First-principles data

Bi2MnGeS6 (space group R3, no. 146); r²SCAN; volume 23 Å3/atom
C9H8N3O5SV (space group P21/m, no. 11); r2SCAN+rVV10; EFG V_zz (V) 5.22 ×10²¹ V/m²; asymmetry parameter of the electric field gradient at V 0.10; V quadrupolar coupling magnitude 6.56 MHz; highest ν_NQR(V) 1.40 MHz; EFG V_zz (S) 15.7 ×10²¹ V/m²; asymmetry parameter of the electric field gradient at S 0.37
AgWAsO6 (space group P-31c); r²SCAN; mean Bader atomic volume of silver 18.5 Å³; mean Bader atomic volume of tungsten 8.9 Å³; mean Bader atomic volume of arsenic 6.0 Å³; mean Bader atomic volume of oxygen 13.3 Å³
LaAsS3 (space group Pna21, no. 33); r²SCAN; energy separation between the two highest valence bands 0.53 eV
PdSe2I6 (space group P-1); r2SCAN+rVV10; volume 36 Å3/atom
MgVCo2 (space group P4/mmm, no. 123); r²SCAN; V quadrupolar coupling magnitude 2.44 MHz; highest ν_NQR(V) 0.522 MHz; EFG V_zz (Co) -2.77 ×10²¹ V/m²; asymmetry parameter of the electric field gradient at Co 0.00; Co quadrupolar coupling magnitude 28.2 MHz; highest ν_NQR(Co) 6.03 MHz
GeTaTe4 (space group Cmc21, no. 36); r2SCAN+rVV10; 4s-projected electron count per Ge site in the occupied bands 1.6; Ge 4s-band center vs. E_F (occupied states) -8.72 eV; 4p-projected electron count per Ge site in the occupied bands 2.5; 5d-projected electron count per Ta site in the occupied bands 4.0; Ta 5d-band center vs. E_F (occupied states) -3.06 eV; 5s-projected electron count per Te site in the occupied bands 1.8
K4La3UTe8 (space group R-3m); r2SCAN+rVV10; magnitude of the U spin magnetic moment with spin-orbit coupling 2.65 μ_B; total spin moment M_spin with spin–orbit coupling (SOC) 2.89 μB per formula unit
KNaSe3 (space group Cmc21, no. 36); r2SCAN+rVV10; Na quadrupolar coupling magnitude 1.04 MHz; highest ν_NQR(Na) 0.598 MHz
Ni5(PO4)4 (space group P-1, no. 2); HSE; computed band-gap energy 1.3 eV
SrIrSiO6 (space group P312, no. 149); r²SCAN; electron DOS mass m_de 2.3 m₀; conduction-band effective DOS at 300 K 8.5e+19 cm^-3; separation between the lowest conduction band and the next one of the same spin 0.49 eV; m_h* 14 m₀; effective hole mass for density of states calculations 10 m₀; effective valence band density of states (300 K) 7.9e+20 cm^-3
SrPtCuGa5 (space group Imm2, no. 44); r²SCAN; shear modulus G 41.0 GPa; Young's modulus 105 GPa; Poisson's coefficient ν 0.28; volumetric mass density 7.87 g/cm3; B 80.0 GPa; Ranganathan–Ostoja-Starzewski anisotropy index 0.19
Y3Ni2Al7 (space group R-3m, no. 166); r²SCAN; bulk modulus K 99 GPa
Hf3Zr2 (space group Cmcm, no. 63); r²SCAN; volume 23 Å3/atom
BaReO4Cl (space group Pmn21); r²SCAN; ΔH_f -2.4 eV/atom
BaNd2Mn2O7 (space group I4/mmm, no. 139); r2SCAN+U; reflectivity (450 nm) 9 %; reflectivity (550 nm) 7 %; reflectivity (633 nm) 15 %; reflectivity (650 nm) 14 %
Zn2MnSiO6 (space group P21, no. 4); HSE; computed band-gap energy 2.6 eV
Ca2InMoO6 (space group C2/m, no. 12); r2SCAN+U; m*_h,b 5.1 m₀; hole effective mass along a direction 14° from [10−1] 17 m₀
In3Te (space group P4/mmm, no. 123); r2SCAN+rVV10; λ at the reflectance dip 470 nm; reflectivity at the dip wavelength 69 %
Ce6Mg23C (space group Fm-3m, no. 225); r²SCAN; λ at the reflectance dip 520 nm; reflectivity at the dip wavelength 61 %
Na2PbAt4 (space group Cmmm, no. 65); r2SCAN+rVV10; volume 40 Å3/atom
SrAuIn3 (space group I4mm, no. 107); r²SCAN; DOS at E_F with SOC 0.37 per eV per atom
Au6Ga2Sn (space group C2/m, no. 12); r²SCAN; 400–700 nm absorption cross section per volume of a sphere in water in the small-particle limit 17 μm²/μm³; 700–1350 nm absorption cross section per volume of a sphere in water in the small-particle limit 2.5 μm²/μm³
Zn3MnCr8Se16 (space group R3m); r²SCAN; elastic modulus c11 129 GPa; elastic modulus c12 54.3 GPa; elastic modulus c13 49.0 GPa; elastic modulus c33 134 GPa; elastic modulus c44 31.8 GPa; elastic modulus c14 -7.6 GPa